Calculated properties

Task: estimate the r2SCAN+rVV10 with HSE06 band edges result for the Pb2O3(100)/ZnSe(110) heterojunction.
Answer: valence offset (film less substrate) -1.29 eV and conduction offset (film less substrate) -1.64 eV

Q: What does r2SCAN+rVV10 with HSE06 band edges give for F-43m CdTe(110) on P-4m2 InGaAs2(112) [zincblende (110)]?
A: The valence offset (film less substrate) is -0.510 eV and the conduction offset (film less substrate) is 0.222 eV.

Q: What does r2SCAN+rVV10 with HSE06 band edges give for the CaNb2O4(010)/ZnO(11-20) heterojunction?
A: The valence offset (film less substrate) is 2.76 eV and the conduction offset (film less substrate) is 2.33 eV.

Q: What does r2SCAN+rVV10 with HSE06 band edges give for P63mc GaN(11-20) on Pnna BiTaO4(010)?
A: The valence offset (film less substrate) is 1.50 eV and the conduction offset (film less substrate) is 0.484 eV.